Simulation summary

formula & symmetry & case & method & remark & result \\
\hline
amorphous phase of In-Ga-Zn-O with 1:1:2 cation stoichiometry & - & Zn atom (bonded to 4 O; 2.96 Å from the defect) at an O vacancy holding one H (charge -1; as H on metal; the missing O was bonded to 2 In and 2 Zn; nearest metals In at 1.7 Å, Zn at 1.9 Å, Zn at 2.0 Å, Zn at 2.6 Å and Zn at 3.3 Å) & r2SCAN & not checked against measurements; a learned potential made the glass; it may ionize in a larger cell; metals trap two of the electrons, and in HSE06 such forms are almost never as stable as charge +1; includes a lasting rearrangement of the glass; without the cell's charged background, about 0.2 eV higher per unit of positive charge; with the core hole its sign may differ & initial-state zinc 1s core-electron binding energy minus its mean value in the film without defects -0.20 eV; initial-state ΔBE(Zn 1s) vs. the same atom without the defect 0.40 eV \\
amorphous InGaZnO4 of low density (5.53 g/cm³) & - & 9 O atoms (those within 4 Å of the defect) at interstitial H (charge -1; as H on metal; nearest metals Zn at 1.7 Å, Zn at 1.7 Å, Ga at 3.3 Å, Zn at 3.5 Å and In at 3.7 Å) & r2SCAN & not checked against measurements; a learned potential made the glass; usually not the lowest form at this charge; without the cell's charged background, about 0.2 eV higher per unit of positive charge & average O 1s XPS binding-energy shift (initial-state approximation, referenced to the same atoms without the defect) -0.19 eV \\
rock-salt TiN & Fm-3m & (001) top surface, current in that plane and perpendicular to [110], single crystal with fully diffuse surfaces & r2SCAN + a Boltzmann size-effect model & not checked against measurements; its bulk resistivity comes from a calculation that missed its lab check & square-wire resistivity at 295 K and 5 nm linewidth 28.3 μΩ-cm; square-wire resistivity at 295 K and 10 nm linewidth 21.9 μΩ-cm; square-wire resistivity at 295 K and 20 nm linewidth 19.0 μΩ-cm \\
amorphous HfO2 with 6.7 OH per nm² & - & etch step *Hf + *OH + HF(g) → *Hf-F + H2O(g) (HF turning OH into H2O), 1.19 nm² cell & rev-vdW-DF2//r2SCAN+rVV10 & not checked against measurements; one patch of a glass that a learned potential made; other bonds change too & Ea from an intermediate 0.23 eV; transition state energy with respect to the separated reactants -0.75 eV; reverse barrier from the adsorbed products 0.62 eV \\